DFT results

H2MnOCl2 (space group Pnma), P_O, 25% P / DFT-r2SCAN (remark: doubtful: the moment doesn't fit the electron count, so bands are partly filled on this k-mesh) / net spin moment of the cell 20.2 μB / largest spin moment on one atom 4.516 μB
LaAgIn5 (space group P4/mmm), neutral La-on-Ag antisite, 28-atom cell / DFT-r2SCAN / mean outward shift of the defect site's first shell of neighbours 0.164 Å / largest shift of a host atom 0.164 Å
Na2MnSnSe4 (space group I-4) / DFT-PBEsol / largest spin moment on one atom 4.113 μB
4H-ZnS (space group P63mc), Rh substituting for Zn (site 2 of 2), 1 in 16 / mBEEF / net spin moment of the cell 3 μB / largest spin moment on one atom 1.861 μB
La2Sc2Ge2N (space group I4/mmm) / DFT-PBEsol / density of states within about 0.4 eV of the Fermi level 0.636 states/eV per atom
AgSnBi (space group R-3m), neutral Ag interstitial, 24-atom cell, from the pure elements / r2SCAN+SOC (remark: doubtful: it includes the strain energy of another functional's geometry) / defect formation energy 0.3 eV
NiAuCu2Zn4 (space group R-3m) / r2SCAN+rVV10 / density of states within about 0.4 eV of the Fermi level 0.275 states/eV per atom
TaNiAl2, film, in (110) orientation,, about 8 Å thick (on the ordered crystal's own axes), with Ge for the outermost Al / DFT-HSE06 / computed band gap 0.0 eV
L12 Fe3Pt (space group Pm-3m), Pd substituting for Fe, 1 in 24 / DFT-PBEsol / density of states within about 0.4 eV of the Fermi level 1.203 states/eV per atom / spin polarisation near the Fermi level -29.73 % / largest spin moment on one atom 2.692 μB
Ca2MgZn3 (space group P63/mmc), Ag_Mg, 1 in 6 / SG4 (remark: doubtful: it includes the strain energy of another functional's geometry) / substitution energy -0.4 eV
Ba4AsSe2 (space group Cmcm), Al_As, 16.7% Al / DFT-r2SCAN / lattice constant a 4.674 Å / lattice constant b 15.29 Å / lattice constant c 15.59 Å / mean distance from the doped site to its 6 nearest neighbours 3.529 Å / change in volume per atom 1.263 %
NbZn2Al (space group P4/mmm) / DFT-r2SCAN / lattice constant a 3.891 Å / lattice constant c 3.970 Å
Fe3Ir (space group Fm-3m), neutral V_Ir, 32-atom cell, Ir-rich / r2SCAN+rVV10 / defect formation energy 2.9 eV
Ca3La4, film, in (101) orientation,, about 11 Å thick ({771} on the underlying cubic axes) / DFT-PBEsol / work function 2.9 eV
SrAg2InGa (space group Imm2), neutral Ag_In, 25-atom cell / DFT-HSE06 / density of states within about 0.4 eV of the Fermi level 0.399 states/eV per atom
potassium tribromide(001) surface (space group P-1), 14.0 Å film / DFT-HSE06 / electron affinity 4.0 eV